formula	symmetry	functional	remark	net spin moment [μB/atom]	observed
Sr3Bi4Sb2O18	P321	r2SCAN+rVV10	-	0.00	-
cubic perovskite RbNbO3	-	DFT (r2SCAN)	-	0.00	-
K2HfGeO5	Cmcm	r2SCAN+rVV10	-	0.00	-
ScWMo2	P4/nmm	DFT (r2SCAN)	-	0.00	-
BO	R-3m	rev-vdW-DF2	-	0.00	-
MgZn2Be2Te5	C2	DFT (r2SCAN)	-	0.00	-
SnNb7V7SiO32	P1	r2SCAN+U	the magnetic order is undecided	0.00	-
KNbN2	Pna2_1	DFT (r2SCAN)	-	0.00	-
PtSeI	Pmmn	rev-vdW-DF2	-	0.00	-
LiHg2Cd8MoS12	P1	r2SCAN+rVV10	the magnetic order is undecided	0.12	-
LuScAs2	I4_1/amd	DFT (r2SCAN)	-	0.00	-
Nb4WO13	P1	DFT (r2SCAN)	-	0.00	-
MnNi2Pt3	Cmmm	DFT (r2SCAN)	-	1.11	-
CuMg2InW4O16	P2/c	hybrid DFT (HSE06)	-	0.00	-
NbMo3O11	Cm	r2SCAN+rVV10	-	0.00	-
Rb2SrTa2O7	I4/mmm	DFT (r2SCAN)	-	0.00	-
Pd8InB	P-31m	DFT (r2SCAN)	-	0.00	-
VRh4Cd4Zn	Cmmm	DFT (r2SCAN)	-	0.00	-
Pd5Zn	Cmcm	DFT (r2SCAN)	the magnetic order is undecided	0.09	-
Ba3ScHfZrO8F	Amm2	hybrid DFT (HSE06)	-	0.00	-
RuRh2	R-3m	DFT (r2SCAN)	-	0.00	-
Ga9Sb7Se9	P3m1	r2SCAN+D4	-	0.00	-
SrSn3O4	P-62c	DFT (r2SCAN)	-	0.00	-
GdCu8Mg3Si4PTe3Se12	Pm	DFT (r2SCAN)	the magnetic order is undecided	0.22	-
RhPdP	Pnma	DFT (r2SCAN)	-	0.00	-
LaCo3Pt2	P6/mmm	DFT (r2SCAN)	the magnetic order is undecided	0.96	-
Y10O9(O2)6	C2/m	r2SCAN+rVV10	-	0.00	-
Rb2Zr9Ru12Al5Sb2	P-4m2	DFT (r2SCAN)	-	0.00	-
K6Li16Au7	Fm-3m	DFT (r2SCAN)	-	0.00	-
Mg13Cd7Zn14GeSe35	P1	HSEsol	-	0.00	-
Heusler Pd2MnSb	Fm-3m	DFT (r2SCAN)	-	1.13	saturation moment per atom = 1.1 μB (L2_1 Heusler)
CoNi2Zn	P4/mmm	DFT (r2SCAN)	-	0.70	-